Computed values

Fe8HfSi4 [Immm, no. 71]; r2SCAN; volume: 12.4 Å^3/atom
BaMgPF [P4/nmm]; HSE06; volume: 22.2 Å^3/atom
Zn8Cd16HgMg7O32 [C2/m, no. 12]; r²SCANh; calculated Eg^SOC: 1.35 eV; ρ: 7.33 g/cm^3; decomposition energy (negative if stable): 92 meV/atom
PdRb2GeO4 [P-1, no. 2], (001) surface plane; r2SCAN; surface energy γ: 0.63 J m⁻²
Cu2BaTe2 [Pnma, no. 62], compare: mixture; BEEF-vdW against the same mixture relaxed again; ΔE vs. competing-phase mixture (BEEF-vdW): 28 meV/atom
CsThCuPo3 [P21/m], (10-1) surface; r²SCAN+rVV10; surface energy γ: 0.28 J m⁻²
TiVO3 [R3c], (11-20) surface; r²SCAN+U; surface energy γ: 1.64 J m⁻²
KNO3 (potassium nitrate) [P4332, no. 212]; r²SCAN+rVV10; calculated smallest direct gap: 4.25 eV